First-principles data

We ran MACE-MPA-0+D3(BJ) (machine-learned potential) on 2H-Ge (+4.5% shear, axes [0001] and [11-20]) and found that its softest optical mode frequency at q = 0 (negative if unstable) is 73.10 cm^-1.
When RbMgSbCl6 in P312 is calculated with PBEsol, the softest optical mode frequency at q = 0 (negative if unstable) is 31.25 cm^-1, the direction-averaged optical dielectric constant is 3.045, the orientationally averaged refractive index in the long-wavelength limit is 1.745 and the optical anisotropy Δn (ne − no) is -0.168.